Relaxed structures from a DFT study of interstitial Mo in Al7BN8 (Cm)

They can include metastable forms and reference structures, such as a clean host or a free molecule. Learned potentials proposed many of the starting structures, and made any amorphous part.

A periodic cell (Al42B6MoN48, charge -4), relaxed in HSE06 with forces of up to 0.29 eV/Å left:
97
Lattice="9.7657 0 0.0055 4.8829 -9.1373 0.0027 -0.0177 0 -10.5579" pbc="T T T"
Al 4.882 -9.118 -10.549
N 8.035 -9.062 -10.509
Al 9.903 -9.101 -10.494
Al 9.972 -3.033 -10.549
Al 9.651 -6.029 -10.382
Al 7.35 -4.666 -9.808
N 10.594 -4.546 -9.772
Al 2.667 -4.593 -9.669
N 5.382 -4.562 -9.748
Al 7.388 -1.556 -9.676
N 10.484 -1.462 -9.714
N 5.533 -7.627 -9.63
N 10.416 -7.593 -9.613
Al 12.272 -7.584 -9.605
Al 2.567 -1.457 -9.649
N 5.494 -1.544 -9.615
Al 7.454 -7.504 -9.534
N 8.545 -5.767 -8.598
N 8.139 -1.202 -8.062
Al 9.719 -7.505 -7.871
Al 10.367 -4.707 -7.902
Al 5.792 -4.332 -7.894
Mo 8.264 -3.558 -7.913
Al 9.956 -1.399 -7.931
Al 5.009 -7.526 -7.849
N 12.866 -7.404 -7.764
N 2.763 -4.725 -7.777
Al 4.962 -1.461 -7.8
N 3.064 -1.446 -7.805
N 7.868 -7.945 -7.666
N 5.723 -9.086 -6.979
N 10.42 -9.064 -6.993
Al 12.27 -9.044 -7.021
Al 7.53 -6.054 -7.036
B 12.254 -6.111 -6.978
N 5.628 -6.01 -7.028
Al 2.532 -3.052 -6.968
N 10.465 -2.925 -7.04
B 2.442 -0.005 -6.952
N 10.697 -6.222 -6.896
N 5.561 -2.881 -6.737
B 7.114 -3.188 -6.37
N 12.786 -6.07 -5.356
Al 9.546 -3.126 -5.432
N 2.956 -0.056 -5.359
Al 9.735 -9.096 -5.281
Al 4.896 -6.051 -5.34
Al 9.844 -6.069 -5.259
Al 0.065 -0.016 -5.282
N 12.835 -9.117 -5.247
N 7.981 -6.144 -5.214
N 3.045 -3.045 -5.185
Al 4.88 -3.002 -5.081
N 7.675 -2.986 -4.94
N 5.457 -7.595 -4.395
Al 7.335 -7.638 -4.394
Al 12.236 -7.599 -4.374
Al 2.432 -4.547 -4.356
N 10.326 -4.533 -4.36
N 10.277 -1.572 -4.384
N 10.361 -7.61 -4.325
Al 7.31 -4.669 -4.301
N 5.43 -4.601 -4.314
Al 2.387 -1.564 -4.348
N 5.405 -1.411 -4.271
Al 7.276 -1.37 -4.228
Al 4.913 -7.617 -2.621
Al 9.808 -7.58 -2.551
N 7.892 -7.529 -2.582
Al 4.909 -4.564 -2.553
Al 9.812 -4.587 -2.568
Al 9.811 -1.496 -2.592
N 12.771 -7.713 -2.532
N 7.892 -4.729 -2.526
N 3 -4.428 -2.5
N 2.99 -1.633 -2.498
Al 4.9 -1.482 -2.522
N 7.898 -1.313 -2.457
N 5.66 -6.109 -1.797
B 7.326 -6.123 -1.794
N 10.594 -3.022 -1.773
N 5.526 -9.111 -1.736
Al 7.366 -9.099 -1.664
N 10.574 -9.111 -1.697
B 12.232 -9.112 -1.679
N 10.376 -6.083 -1.662
Al 12.208 -6.087 -1.667
B 2.448 -3.017 -1.724
N 5.549 -3.022 -1.746
Al 7.396 -3.041 -1.745
N 7.791 -6.139 -0.368
N 12.758 -9.109 -0.168
N 3.044 -2.991 -0.172
Al 5.024 -6.135 -0.018
N 12.937 -6.143 0.002
Al 4.909 -3.02 -0.018
N 8.107 -3.049 -0.048

A periodic cell (Al42B6MoN48, charge +6), relaxed in HSE06:
97
Lattice="9.7657 0 0.0055 4.8829 -9.1373 0.0027 -0.0177 0 -10.5579" pbc="T T T"
Al 9.733 -0.05 -10.55
N 7.951 -3.013 -10.355
Al 7.087 -1.374 -9.922
Al 2.665 -4.695 -9.658
Al 7.173 -4.653 -9.706
Al 2.858 -1.511 -9.706
N 5.295 -1.531 -9.658
N 5.469 -7.702 -9.61
Al 7.337 -7.653 -9.617
Al 12.228 -7.582 -9.649
N 10.344 -7.545 -9.611
N 5.348 -4.585 -9.614
N 10.394 -4.527 -9.621
N 10.407 -1.592 -9.589
Mo 8.83 -2.819 -8.663
N 7.993 -1.4 -8.092
Al 4.934 -7.558 -7.855
N 3.029 -1.651 -7.892
Al 9.83 -7.677 -7.841
N 12.809 -7.486 -7.781
N 2.897 -4.791 -7.765
Al 10.635 -4.752 -7.824
Al 4.871 -4.624 -7.826
N 7.819 -4.28 -7.769
Al 4.921 -1.558 -7.817
Al 1.176 -1.304 -7.817
N 7.927 -7.674 -7.719
N 10.391 -3.005 -7.133
Al 12.243 -9.059 -6.965
N 5.554 -6.059 -6.986
N 5.538 -0.065 -7.004
N 5.825 -8.922 -6.894
N 10.637 -6.269 -6.912
B 12.252 -6.293 -6.88
Al 7.389 -6.041 -6.931
Al 2.62 -3.142 -6.937
N 5.632 -3.107 -6.943
B 7.293 -8.616 -6.691
B 7.072 -3.371 -6.69
N 7.884 -9.026 -5.375
N 12.773 -6.152 -5.398
N 7.788 -3.088 -5.423
Al 9.787 -9.121 -5.251
Al 9.717 -3.054 -5.329
N 7.991 -0.036 -5.277
Al 4.962 -9.108 -5.217
Al 4.899 -6.106 -5.24
N 7.993 -6.063 -5.225
Al 9.857 -6.128 -5.214
N 3.096 -3.05 -5.236
Al 4.952 -3.051 -5.151
Al 2.466 -4.594 -4.421
N 10.353 -4.542 -4.427
N 10.346 -1.555 -4.436
Al 2.458 -1.506 -4.433
Al 7.332 -1.494 -4.353
Al 12.251 -7.676 -4.342
N 5.49 -7.594 -4.315
N 10.379 -7.643 -4.324
Al 7.358 -7.523 -4.271
N 5.489 -4.599 -4.33
Al 7.348 -4.628 -4.28
N 5.47 -1.495 -4.347
Al 4.937 -7.645 -2.554
Al 9.833 -7.588 -2.56
Al 4.967 -4.574 -2.565
Al 9.821 -4.607 -2.631
N 3.037 -4.422 -2.601
N 3.036 -1.677 -2.597
Al 4.973 -1.53 -2.57
Al 9.807 -1.496 -2.643
N 12.786 -7.758 -2.523
N 7.912 -7.464 -2.467
N 7.92 -4.703 -2.463
N 7.908 -1.42 -2.513
B 2.429 -3.054 -2.212
N 10.661 -3.046 -1.949
B 12.208 -9.075 -1.754
N 10.584 -9.126 -1.73
N 5.708 -6.107 -1.722
B 7.319 -6.124 -1.713
N 10.416 -6.062 -1.698
Al 12.245 -6.097 -1.736
N 5.564 -3.053 -1.681
Al 7.406 -3.058 -1.719
N 0.643 -0.044 -1.708
Al 2.47 -0.004 -1.729
N 12.73 -9.09 -0.19
Al 10.802 -3.058 -0.151
N 7.837 -6.097 -0.079
N 7.999 -9.096 0.002
Al 9.844 -9.026 -0.023
Al 4.997 -6.187 -0.007
N 12.91 -6.149 -0.02
Al 9.739 -6.047 0.006
N 2.944 -3.112 -0.009
Al 4.821 -3.1 -0.036

A periodic cell (Al42B6MoN48, charge +6), relaxed in DD-RSH-CAM with forces of up to 0.30 eV/Å left:
97
Lattice="9.7657 0 0.0055 4.8829 -9.1373 0.0027 -0.0177 0 -10.5579" pbc="T T T"
Al 9.723 -6.046 -10.551
N 2.932 -3.112 -10.551
Al 9.734 -0.052 -10.55
N 7.946 -3.011 -10.345
Al 7.085 -1.373 -9.928
Al 12.226 -7.581 -9.651
Al 2.67 -4.696 -9.657
Al 7.17 -4.654 -9.707
Al 2.865 -1.511 -9.703
N 5.297 -1.528 -9.659
N 5.47 -7.701 -9.61
Al 7.336 -7.654 -9.619
N 10.344 -7.546 -9.611
N 5.348 -4.588 -9.615
N 10.404 -4.53 -9.622
N 10.407 -1.595 -9.587
Mo 8.818 -2.814 -8.661
N 7.997 -1.409 -8.094
Al 4.938 -7.559 -7.855
N 3.032 -1.654 -7.893
Al 9.832 -7.675 -7.84
N 12.811 -7.489 -7.779
N 2.9 -4.788 -7.766
Al 10.647 -4.75 -7.828
Al 4.876 -4.626 -7.826
N 7.816 -4.272 -7.767
Al 4.924 -1.556 -7.818
Al 1.181 -1.309 -7.819
N 7.928 -7.67 -7.715
N 10.394 -3.007 -7.135
Al 12.242 -9.058 -6.964
N 5.553 -6.06 -6.985
N 5.539 -0.063 -7.004
N 5.83 -8.925 -6.896
N 10.639 -6.266 -6.913
B 12.252 -6.297 -6.877
Al 7.387 -6.041 -6.927
Al 2.624 -3.141 -6.939
N 5.628 -3.108 -6.939
B 7.293 -8.613 -6.689
B 7.067 -3.37 -6.687
N 7.883 -9.023 -5.374
N 12.773 -6.153 -5.397
N 7.786 -3.089 -5.422
Al 9.786 -9.12 -5.252
Al 9.717 -3.055 -5.331
N 7.99 -0.036 -5.278
Al 4.963 -9.109 -5.218
Al 4.898 -6.106 -5.24
N 7.992 -6.062 -5.224
Al 9.857 -6.127 -5.215
N 3.094 -3.05 -5.239
Al 4.949 -3.051 -5.15
Al 2.464 -4.592 -4.426
N 10.352 -4.543 -4.427
N 10.345 -1.554 -4.437
Al 2.456 -1.507 -4.438
Al 7.33 -1.493 -4.356
Al 12.248 -7.678 -4.342
N 5.488 -7.594 -4.316
N 10.378 -7.642 -4.326
Al 7.356 -7.521 -4.272
N 5.488 -4.599 -4.329
Al 7.346 -4.628 -4.281
N 5.469 -1.495 -4.348
Al 4.937 -7.647 -2.555
Al 9.833 -7.586 -2.562
Al 4.966 -4.571 -2.566
Al 9.823 -4.606 -2.63
N 3.035 -4.421 -2.606
N 3.035 -1.677 -2.603
Al 4.973 -1.531 -2.572
Al 9.809 -1.498 -2.642
N 12.785 -7.756 -2.524
N 7.91 -7.466 -2.469
N 7.921 -4.699 -2.464
N 7.91 -1.426 -2.516
B 2.425 -3.053 -2.226
N 10.666 -3.046 -1.945
B 12.205 -9.071 -1.753
N 10.58 -9.125 -1.73
N 5.705 -6.106 -1.722
B 7.317 -6.126 -1.713
N 10.414 -6.062 -1.699
Al 12.242 -6.096 -1.733
N 5.563 -3.052 -1.68
Al 7.402 -3.058 -1.721
N 0.642 -0.044 -1.708
Al 2.467 -0.004 -1.726
N 12.731 -9.09 -0.189
N 7.838 -6.096 -0.075
Al 10.814 -3.059 -0.145
N 7.999 -9.098 0.003
Al 9.842 -9.025 -0.023
Al 4.995 -6.188 -0.006
N 12.91 -6.149 -0.019
Al 4.822 -3.1 -0.033

A periodic cell (Al42B6MoN48, charge +5, net moment 1 μB), relaxed in DD-RSH-CAM with forces of up to 0.19 eV/Å left:
97
Lattice="9.7657 0 0.0055 4.8829 -9.1373 0.0027 -0.0177 0 -10.5579" pbc="T T T"
Al 9.829 -9.075 -10.551
N 7.972 -9.107 -10.537
Al 4.977 -6.144 -10.546
Al 9.714 -6.077 -10.531
Al 9.733 -0.013 -10.542
N 8.083 -3.036 -10.381
Al 7.189 -1.419 -9.93
Al 2.589 -4.562 -9.831
Al 2.635 -1.568 -9.841
N 5.392 -4.553 -9.655
Al 7.225 -4.6 -9.675
N 5.4 -1.544 -9.679
N 5.452 -7.675 -9.586
Al 7.33 -7.65 -9.608
N 10.336 -7.568 -9.589
Al 12.216 -7.561 -9.629
N 10.385 -4.545 -9.605
N 10.406 -1.571 -9.578
Mo 8.902 -2.77 -8.43
N 7.941 -1.392 -8.063
N 2.945 -4.555 -7.98
N 3.028 -1.62 -8.01
Al 4.843 -4.604 -7.889
Al 4.917 -1.55 -7.883
Al 9.804 -7.682 -7.828
Al 4.92 -7.549 -7.828
Al 10.828 -4.771 -7.836
Al 1.215 -1.276 -7.818
N 7.911 -7.649 -7.692
N 12.782 -7.519 -7.712
N 7.737 -4.304 -7.75
N 10.438 -3.015 -7.078
N 5.506 -6.039 -6.985
Al 2.688 -3.073 -6.971
N 5.502 -0.071 -6.994
Al 12.205 -9.121 -6.94
N 5.821 -8.915 -6.875
N 10.665 -6.288 -6.884
Al 7.35 -6.008 -6.928
N 5.59 -3.097 -6.941
B 7.284 -8.596 -6.667
B 12.163 -6.54 -6.716
B 7.029 -3.402 -6.7
N 7.867 -9.035 -5.359
N 12.747 -6.188 -5.371
N 7.771 -3.101 -5.416
Al 9.717 -3.073 -5.3
N 7.978 -0.052 -5.256
Al 4.957 -9.122 -5.199
Al 9.763 -9.136 -5.242
Al 4.882 -6.11 -5.242
N 7.973 -6.071 -5.218
Al 9.835 -6.129 -5.192
N 3.09 -3.053 -5.24
Al 4.945 -3.054 -5.152
Al 2.461 -4.572 -4.372
N 10.351 -4.557 -4.404
N 10.341 -1.566 -4.416
Al 2.456 -1.537 -4.371
N 10.363 -7.653 -4.313
Al 12.232 -7.714 -4.293
N 5.476 -7.597 -4.309
Al 7.346 -7.527 -4.259
N 5.468 -4.61 -4.326
Al 7.331 -4.636 -4.27
N 5.464 -1.499 -4.339
Al 7.324 -1.515 -4.334
Al 4.951 -4.579 -2.554
Al 9.836 -4.61 -2.613
N 3.035 -4.459 -2.563
N 3.036 -1.643 -2.56
Al 4.96 -1.523 -2.562
Al 9.823 -1.504 -2.622
N 12.788 -7.768 -2.503
Al 4.94 -7.642 -2.54
Al 9.825 -7.595 -2.54
N 7.908 -7.459 -2.461
N 7.927 -4.708 -2.463
N 7.918 -1.421 -2.503
B 2.491 -3.057 -1.858
N 10.611 -3.052 -1.864
Al 7.363 -9.13 -1.715
N 10.586 -9.125 -1.713
B 12.208 -9.078 -1.73
N 5.707 -6.109 -1.711
B 7.318 -6.121 -1.691
N 10.413 -6.076 -1.68
Al 12.248 -6.109 -1.719
N 5.587 -3.05 -1.715
Al 7.415 -3.066 -1.714
N 0.647 -0.035 -1.696
N 2.977 -3.063 -0.305
N 12.743 -9.074 -0.167
N 7.837 -6.095 -0.06
Al 4.869 -3.066 -0.06
Al 10.117 -3.072 -0.144
N 12.897 -6.125 0.003

A periodic cell (Al42B6MoN48, charge +4), relaxed in DD-RSH-CAM with forces of up to 0.32 eV/Å left:
97
Lattice="9.7657 0 0.0055 4.8829 -9.1373 0.0027 -0.0177 0 -10.5579" pbc="T T T"
Al 4.824 -3.111 -10.554
Al 9.837 -9.073 -10.454
Al 4.983 -6.118 -10.53
Al 9.771 -6.114 -10.544
N 12.881 -6.049 -10.499
N 7.919 -3.026 -10.516
Al 9.889 -3.03 -10.534
N 3.134 -0.03 -10.537
Al 7.38 -4.716 -9.76
N 5.589 -1.573 -9.671
Al 2.489 -1.522 -9.689
N 10.399 -1.487 -9.679
Al 7.345 -7.707 -9.626
N 5.468 -7.65 -9.615
N 10.384 -7.578 -9.583
Al 12.255 -7.527 -9.579
Al 2.438 -4.584 -9.626
N 5.528 -4.552 -9.615
N 10.302 -4.585 -9.621
Mo 7.203 -2.439 -8.553
N 8.171 -1.174 -7.955
Al 4.88 -4.647 -7.874
Al 4.856 -1.423 -7.858
Al 10.094 -1.437 -7.878
N 7.926 -7.761 -7.793
Al 4.945 -7.591 -7.835
Al 9.832 -7.593 -7.821
N 3 -4.675 -7.791
Al 9.881 -4.54 -7.829
N 7.881 -4.394 -7.781
N 3.005 -1.418 -7.829
N 12.796 -7.391 -7.75
N 5.754 -9.073 -6.966
N 10.428 -9.128 -6.981
Al 7.354 -6.185 -6.954
N 5.538 -6.077 -6.977
N 10.577 -6.07 -6.988
B 12.218 -6.06 -6.973
N 5.758 -3.071 -7.037
Al 2.49 -3.047 -6.967
N 10.404 -3.006 -6.992
B 7.336 -9.074 -6.939
Al 12.246 -8.942 -6.893
B 7.214 -3.502 -6.662
N 12.737 -6.086 -5.391
N 7.84 -3.173 -5.358
N 2.992 -0.016 -5.406
Al 4.864 -6.103 -5.257
N 8.018 -6.145 -5.266
Al 9.771 -3.068 -5.263
N 3.139 -3.048 -5.259
Al 4.882 -0.006 -5.254
Al 9.898 -6.106 -5.236
Al 4.984 -3.047 -5.198
Al 0.123 -0.011 -5.226
N 8.002 -0.032 -5.196
Al 7.367 -7.629 -4.362
Al 12.245 -7.627 -4.358
Al 2.495 -4.536 -4.368
Al 2.482 -1.565 -4.368
N 10.369 -1.571 -4.356
N 10.375 -7.655 -4.327
N 5.485 -7.593 -4.342
Al 7.375 -4.727 -4.316
N 5.503 -4.598 -4.339
N 10.384 -4.558 -4.35
Al 7.388 -1.564 -4.307
N 5.513 -1.508 -4.345
Al 4.986 -7.634 -2.567
Al 9.802 -7.584 -2.577
Al 4.956 -4.57 -2.566
Al 9.892 -4.621 -2.577
Al 4.951 -1.553 -2.601
Al 9.848 -1.596 -2.573
N 7.906 -7.565 -2.511
N 12.795 -7.61 -2.522
N 7.969 -4.934 -2.521
N 3.061 -4.396 -2.515
N 7.979 -1.801 -2.514
N 3.057 -1.671 -2.513
Al 7.434 -3.39 -1.809
N 10.689 -9.117 -1.652
B 7.36 -6.22 -1.742
N 5.718 -6.107 -1.716
N 10.453 -6.12 -1.689
Al 12.277 -5.968 -1.664
B 2.472 -3.061 -1.726
N 10.622 -3.09 -1.714
N 5.614 -3.023 -1.664
Al 2.477 -0.053 -1.704
N 0.637 -0.04 -1.737
B 12.163 -8.536 -1.587
Al 7.045 -1.403 -0.625
N 12.763 -8.925 -0.277
N 7.894 -6.197 -0.139
N 2.992 -3.067 -0.115
Al 4.883 -9.126 -0.016

A periodic cell (Al42B6MoN48, charge +3, net moment 1 μB), relaxed in DD-RSH-CAM with forces of up to 0.29 eV/Å left:
97
Lattice="9.7657 0 0.0055 4.8829 -9.1373 0.0027 -0.0177 0 -10.5579" pbc="T T T"
Al 5.026 -6.124 -10.535
N 8.032 -3.033 -10.487
Al 9.937 -3.043 -10.547
Al 2.607 -1.597 -9.887
Al 7.299 -1.445 -9.883
Al 12.259 -7.572 -9.654
Al 2.552 -4.618 -9.734
Al 7.384 -4.616 -9.747
N 10.469 -4.608 -9.725
N 5.454 -1.554 -9.661
N 10.502 -1.498 -9.698
N 5.503 -7.66 -9.608
Al 7.372 -7.677 -9.64
N 10.367 -7.59 -9.611
N 5.506 -4.557 -9.61
N 7.968 -1.172 -8.167
Al 10.076 -4.759 -7.973
N 8.152 -4.726 -8.031
N 2.964 -1.788 -8.036
Al 4.938 -7.571 -7.858
Al 4.888 -4.644 -7.872
Al 4.827 -1.535 -7.907
Al 1.075 -1.391 -7.919
Al 9.838 -7.661 -7.842
N 12.805 -7.444 -7.785
N 2.99 -4.809 -7.818
N 7.924 -7.745 -7.714
Mo 8.386 -2.766 -7.514
Al 12.207 -9.005 -6.993
N 10.633 -6.179 -6.975
B 12.25 -6.154 -6.994
N 5.565 -6.068 -6.984
Al 7.401 -6.068 -6.985
Al 2.56 -3.24 -6.972
N 10.393 -3.061 -6.996
N 5.49 -0.068 -7.01
N 5.813 -8.991 -6.916
N 5.417 -3.08 -6.838
B 7.273 -8.677 -6.716
B 6.755 -3.069 -6.413
N 7.863 -9.055 -5.373
N 12.759 -6.092 -5.403
N 7.778 -3.039 -5.375
Al 9.764 -9.129 -5.268
Al 4.881 -6.081 -5.263
N 7.977 -0.011 -5.288
Al 4.961 -9.107 -5.224
N 7.997 -6.058 -5.249
Al 9.877 -6.111 -5.249
Al 9.871 -3.051 -5.196
N 2.979 -3.046 -5.213
Al 4.794 -3.05 -5.055
N 10.381 -7.644 -4.365
Al 12.257 -7.627 -4.369
N 10.338 -1.516 -4.354
N 5.487 -7.575 -4.344
Al 7.36 -7.526 -4.303
Al 7.345 -4.665 -4.255
Al 2.455 -4.588 -4.336
N 5.481 -4.585 -4.32
N 10.344 -4.571 -4.345
Al 2.444 -1.508 -4.343
N 5.454 -1.496 -4.333
Al 7.322 -1.403 -4.275
N 12.806 -7.748 -2.552
Al 4.952 -7.627 -2.566
Al 9.851 -7.606 -2.585
Al 9.847 -4.597 -2.55
Al 9.846 -1.507 -2.552
N 7.932 -7.473 -2.515
N 7.939 -4.705 -2.48
Al 4.959 -4.58 -2.535
N 3.043 -4.462 -2.547
N 3.041 -1.642 -2.541
Al 4.952 -1.522 -2.537
N 7.934 -1.397 -2.509
B 2.481 -3.095 -1.769
N 10.604 -3.054 -1.757
N 5.558 -9.132 -1.717
Al 7.39 -9.121 -1.718
N 10.607 -9.124 -1.738
B 12.238 -9.075 -1.735
N 5.728 -6.107 -1.721
B 7.353 -6.137 -1.7
N 10.45 -6.11 -1.726
Al 12.282 -6.111 -1.712
N 5.584 -3.051 -1.726
Al 7.415 -3.052 -1.705
N 3.054 -3.124 -0.26
N 12.763 -9.074 -0.218
N 7.881 -6.142 -0.16
N 8.054 -9.129 0.001
Al 9.905 -9.11 0.003
Al 9.787 -6.112 -0.026
N 12.949 -6.122 -0.001
Al 4.927 -3.081 -0.027
Al 0.025 -0.007 -0.002

A periodic cell (Al42B6MoN48, charge +2, net moment 2 μB), relaxed in DD-RSH-CAM with forces of up to 0.20 eV/Å left:
97
Lattice="9.7657 0 0.0055 4.8829 -9.1373 0.0027 -0.0177 0 -10.5579" pbc="T T T"
Al 5.007 -6.113 -10.547
Al 9.763 -6.127 -10.55
N 12.881 -6.107 -10.485
Al 9.881 -3.05 -10.545
N 3.134 -0.015 -10.545
Al 5.002 -0.037 -10.544
Al 2.453 -4.518 -9.858
N 5.486 -7.666 -9.679
Al 7.341 -7.665 -9.703
Al 12.242 -7.677 -9.704
N 5.55 -4.561 -9.712
Al 7.402 -4.578 -9.721
Al 7.363 -1.618 -9.654
Al 2.484 -1.481 -9.661
N 10.357 -7.628 -9.614
N 10.371 -4.608 -9.618
N 5.48 -1.577 -9.619
N 10.375 -1.521 -9.626
N 3.312 -4.1 -8.133
N 12.911 -7.946 -7.951
Al 5.033 -7.696 -7.898
Al 9.629 -7.737 -7.913
Al 9.726 -4.558 -7.869
Al 5.272 -4.488 -7.923
Al 9.838 -1.582 -7.865
Al 4.938 -1.515 -7.856
N 7.782 -7.766 -7.817
N 7.815 -4.49 -7.809
N 7.94 -1.821 -7.807
N 3.028 -1.291 -7.791
B 2.947 -5.192 -7.53
N 10.44 -9.119 -6.988
N 10.178 -6.167 -6.978
N 5.431 -6.096 -7.003
Al 7.333 -6.134 -6.96
B 7.348 -3.077 -6.984
N 10.433 -3.102 -6.997
N 5.745 -2.998 -6.974
Al 7.387 -0.298 -6.989
N 0.815 -0.06 -6.998
B 2.42 -0.012 -7.007
Al 2.47 -2.826 -6.945
Mo 11.985 -6.804 -6.635
N 7.876 -3.082 -5.397
N 2.977 -0.017 -5.403
N 3.116 -3.082 -5.262
Al 9.765 -3.083 -5.264
Al 0.117 -0.037 -5.251
Al 4.867 -0.022 -5.264
N 7.979 -0.015 -5.257
Al 4.937 -6.115 -5.194
N 7.875 -6.122 -5.208
Al 5.002 -3.06 -5.241
Al 9.696 -6.108 -5.129
N 12.819 -6.182 -4.975
Al 2.49 -1.567 -4.354
N 10.374 -1.582 -4.361
N 5.495 -1.512 -4.361
N 5.481 -7.651 -4.329
N 10.377 -7.653 -4.344
Al 7.338 -7.642 -4.327
N 5.486 -4.585 -4.334
Al 7.344 -4.601 -4.327
N 10.354 -4.583 -4.336
Al 2.471 -4.526 -4.268
Al 7.373 -1.543 -4.347
Al 12.257 -7.786 -4.124
Al 4.958 -4.568 -2.557
Al 4.963 -1.554 -2.582
Al 9.845 -1.542 -2.577
Al 4.98 -7.668 -2.541
Al 9.825 -7.631 -2.539
N 7.921 -7.511 -2.511
N 7.923 -4.729 -2.507
Al 9.837 -4.6 -2.545
N 3.039 -4.438 -2.469
N 3.046 -1.665 -2.542
N 7.929 -1.427 -2.525
N 12.827 -7.82 -2.386
N 5.711 -6.114 -1.74
B 7.347 -6.115 -1.727
N 10.446 -6.118 -1.701
Al 12.28 -6.12 -1.679
N 5.559 -3.054 -1.722
Al 7.392 -3.07 -1.71
N 10.599 -3.065 -1.732
B 2.473 -3.03 -1.731
B 7.355 -0.056 -1.673
N 0.678 -0.046 -1.711
Al 2.51 -0.032 -1.706
N 5.715 -0.029 -1.73
N 2.993 -2.998 -0.202
N 7.893 -6.128 -0.142
N 7.86 -0.079 -0.134
Al 4.896 -3.053 -0.021
N 8.042 -3.074 0.005
Al 9.762 -0.04 -0.007

A periodic cell (Al42B6MoN48, charge +1, net moment 1 μB), relaxed in DD-RSH-CAM with forces of up to 0.26 eV/Å left:
97
Lattice="9.7657 0 0.0055 4.8829 -9.1373 0.0027 -0.0177 0 -10.5579" pbc="T T T"
Al 9.902 -9.125 -10.541
Al 5.025 -6.116 -10.529
N 12.921 -6.093 -10.532
Al 4.908 -3.067 -10.542
Al 9.915 -3.054 -10.543
N 8.028 -3.044 -10.506
N 3.159 -0.01 -10.544
Al 7.37 -1.457 -9.845
Al 2.488 -4.604 -9.692
Al 7.393 -4.598 -9.679
N 10.4 -4.604 -9.673
Al 2.543 -1.516 -9.706
N 10.46 -1.507 -9.706
N 5.495 -7.661 -9.611
Al 7.381 -7.688 -9.636
N 10.393 -7.596 -9.62
Al 12.27 -7.563 -9.648
N 5.499 -4.568 -9.602
N 5.51 -1.542 -9.624
N 8.226 -0.938 -8.19
N 8.063 -4.912 -7.954
Al 9.848 -7.65 -7.854
Al 4.787 -4.688 -7.89
Al 9.922 -4.633 -7.893
Al 4.88 -1.499 -7.865
Al 10.119 -1.43 -7.92
N 7.949 -7.887 -7.79
Al 4.948 -7.61 -7.844
N 12.803 -7.349 -7.779
N 2.93 -4.7 -7.811
N 2.97 -1.424 -7.806
B 7.775 -2.039 -7.581
N 5.769 -9.092 -6.97
Al 7.397 -6.337 -6.974
N 5.558 -6.094 -6.981
N 10.602 -6.129 -6.988
B 12.207 -6.082 -7.005
Al 2.474 -3.065 -6.957
N 5.301 -3.108 -6.973
N 10.337 -3.035 -6.995
B 2.484 -0.019 -6.987
N 5.57 -0.03 -6.996
Al 12.264 -8.903 -6.945
Mo 7.163 -3.581 -6.74
N 12.764 -6.093 -5.385
N 3.017 -0.03 -5.388
Al 4.888 -6.108 -5.255
Al 4.905 -0.027 -5.264
N 8.027 -0.016 -5.258
N 8.002 -6.114 -5.239
Al 9.898 -6.113 -5.242
N 3.025 -3.065 -5.204
Al 9.822 -3.056 -5.185
Al 0.145 -0.006 -5.241
Al 4.855 -3.069 -5.128
N 7.967 -3.137 -4.941
N 10.398 -7.661 -4.356
N 5.519 -7.6 -4.35
Al 7.397 -7.627 -4.341
Al 12.278 -7.645 -4.349
Al 2.481 -4.582 -4.325
N 5.495 -4.613 -4.32
N 10.393 -4.593 -4.322
Al 2.489 -1.547 -4.325
N 5.497 -1.529 -4.339
Al 7.389 -1.485 -4.289
N 10.398 -1.528 -4.326
Al 7.384 -4.716 -4.162
Al 4.983 -7.634 -2.574
Al 9.863 -7.62 -2.575
Al 9.858 -1.51 -2.555
N 12.831 -7.735 -2.537
N 7.948 -7.512 -2.514
Al 4.964 -4.578 -2.531
Al 9.872 -4.611 -2.543
N 3.057 -4.449 -2.5
N 3.065 -1.671 -2.501
Al 4.982 -1.543 -2.549
N 7.939 -1.373 -2.474
N 7.953 -4.772 -2.4
B 12.261 -9.109 -1.727
N 5.732 -6.114 -1.715
B 7.375 -6.13 -1.668
N 10.46 -6.123 -1.7
Al 12.293 -6.109 -1.693
B 2.488 -3.06 -1.724
N 5.584 -3.061 -1.697
Al 7.421 -3.064 -1.693
N 10.614 -3.058 -1.737
N 0.696 0 -1.718
Al 2.53 -0.013 -1.702
N 5.732 -0.004 -1.734
N 12.772 -9.073 -0.215
N 7.877 -6.149 -0.125
N 3.036 -3.066 -0.135
Al 9.779 -6.114 0.002
Al 0.026 -0.001 -0.016
